Calculated properties

r2SCAN+rVV10 run on single tungsten adatom at a close-packed step of Nb(110) (remark: the adatom is metastable, as it's lower once it enters or rearranges the surface; the program warned about an electronic state; the slab's magnetism may be an artefact) finished: energy at the step's foot relative to the terrace = -1.292 eV
r2SCAN run on 4H-silicon carbide [P6_3mc], vacant silicon site next to a phosphorus atom occupying a silicon lattice site, global-minimum configuration found for each charge state (remark: not checked against measurements) finished: relaxation volume (charge -2, Fermi level at the valence band top) = 1.5 Å³, relaxation volume (charge -2, Fermi level at the conduction band bottom) = 0.8 Å³, slope of the formation energy with tensile biaxial strain in the (001) plane (charge -2, Fermi level at the valence band top) = 42 meV/%, slope of the formation energy with tensile strain under uniaxial stress along [100] (charge -2, Fermi level at the valence band top, minimum over orientations) = -7 meV/%, slope of the formation energy with tensile strain under uniaxial stress along [100] (charge -2, Fermi level at the valence band top, maximum over orientations) = 35 meV/%
HISS run on O vacancy in the interfacial region between an amorphous Al2O3 film and the ZnO(11-20) substrate, 5.3 Å into the amorphous Al2O3 from interface 1, total charge 0, reaction: the O vacancy + H2 → 2 H on its cations (remark: one path at one site in one model; not checked against measurements) finished: energy of the initial state relative to the neutral site alone and H2 in the gas = 0.38 eV, energy of the transition state relative to the neutral site alone and H2 in the gas = 1.19 eV, energy of the final state relative to the neutral site alone and H2 in the gas = -0.82 eV
ωB97M-V/C-PCM//B3LYP-D4 run on aqueous cleavage of the Ti-N bond of Ti(OH)3-NHTi(OH)3 (a cluster model of the oxidised surface of a nitride of Ti) by HF2⁻ with NH4⁺, explicit solvation by 3 extra waters, 1 molar etchant in preassociated form, bond from metal to entering group formed first (remark: this method missed its lab check; rough, as its top isn't a saddle; the metal has fewer neighbors than in many solids, so may react far more easily than its film; the metal may hold too few waters; ωB97M-V's barriers on metals are below measured ones; forms with a further bridge, which can be much lower, were left out) finished: Gibbs energy barrier at 25 °C (largest rise from the reactants or any minimum reached first) = 27.1 kJ/mol, log10 of the Eyring rate per bond in s⁻¹ (25 °C, 1 mol/L of preassociated etchant) = 8.0
r2SCAN with half a core hole run on amorphous Ga-Zn-O with Ga:Zn = 1:2, O atom (neighbours Ga at 1.83 Å (which has 4 O), Ga at 1.95 Å (5 O), Zn at 2.14 Å (4 O), Zn at 2.37 Å (5 O); 2.97 Å from the defect) at an O vacancy (charge +2; the missing O was bonded to 2 Ga and 1 Zn; nearest metals Zn at 2.8 Å, Ga at 2.9 Å, Ga at 3.0 Å, Zn at 3.0 Å and Ga at 3.3 Å) (remark: such values missed their lab check; a learned potential made the glass; includes a lasting rearrangement of the glass) finished: shift of the onset of the O K-edge absorption (relative to the same atom without the defect) = 0.23 eV, shift of the centroid of the O K-edge absorption (relative to the same atom without the defect) = -0.20 eV
r2SCAN on HSE06 geometries run on diamond cubic Si [Fd-3m], Sb on Si's site next to Se on Si's site, charge 0, spin 1/2, about C3v symmetry, nucleus: Se with 3 Si at 2.42 Å, part of the defect, 2.42 Å from the atom with the most spin (remark: probably depends on the cell's size) finished: net spin on the atom (in its Voronoi cell) = 0.022 electrons
r2SCAN run on initially clean Ru(10-10) with 13.1 O atoms added per nm², recoil ejection of O from the surface, T = 0 K, cell area A = 0.92 nm², outward recoil ⊥ surface, outermost O bound to 2 substrate Ru atoms finished: mean length of its O-Ru bonds to the surface (before the kick) = 1.91 Å, Bader charge of the kicked O (before the kick) = -0.66 e, mean Bader charge of the Ru bonded to it (before the kick) = 0.71 e
HSE06 run on SiO2 on Si(001) (model 2), Si atom (bonded to 2 O at 1.60 to 1.62 Å, 1 H at 1.69 Å and 1 Si at 2.26 Å; bonded to the added H; 0.4 Å into the amorphous SiO2 from the interface) at interstitial H (charge +1; 0.3 Å into the Si from the interface) in a stack (remark: one small model of the interface) finished: intrinsic-atomic-orbital (IAO) charge of Si (ground state) = 1.29 e
ωB97M-V//ωB97X-D3(BJ) run on gas-phase ion-pair formation e⁻ + Cr(CO)5(CNMe) → Cr(CO)5⁺ + CNMe⁻ (as loosely held pieces) + e⁻, CNMe: methyl isocyanide (remark: not checked against measurements; far from the other functionals; the double hybrid and the other functionals disagree; a ground state's spin is unsure) finished: thermochemical threshold energy at 0 K = 9.49 eV
ωB97X-D3(BJ) run on gas-phase ligand exchange between TaHF4 and SiH4 to form TaH2F3 and SiH3F finished: Ta-F distance (reacting bond in the first reactant) = 1.85 Å, Ta-F Mayer bond order (reacting bond in the first reactant) = 1.06, Hirshfeld charge on the Ta in the first reactant = 0.94 e, Si-H distance (reacting bond in the second reactant) = 1.48 Å, Si-H Mayer bond order (reacting bond in the second reactant) = 0.96, Hirshfeld charge on the Si in the second reactant = 0.29 e
LAK on r2SCAN geometries run on amorphous In-Zn oxide (In:Zn = 1:2), Zn atom (bonded to 5 O at 1.96 to 2.49 Å), defect-free, quenched sample 3 (remark: such values missed their lab check; a learned potential made the glass) finished: quadrupole coupling C_Q of ⁶⁷Zn = -11.7 MHz
r2SCAN+rVV10 run on amorphous-phase LaAlO3, one H2O molecule, at rest in the lowest-energy site of one cell, centered 2.27 Å from the nearest atom of the pristine glass, shortest contact H–O 1.53 Å (remark: a learned potential made the glass; for the intact gas, which may also react with the glass) finished: harmonic wavenumber of the guest with the glass held still (highest mode) = 2970 cm-1, harmonic wavenumber of the guest with the glass held still (2nd highest mode) = 2740 cm-1, harmonic wavenumber of the guest with the glass held still (3rd highest mode) = 1630 cm-1, harmonic wavenumber of the guest with the glass held still (4th highest mode) = 1030 cm-1, harmonic wavenumber of the guest with the glass held still (5th highest mode) = 980 cm-1, harmonic wavenumber of the guest with the glass held still (6th highest mode) = 820 cm-1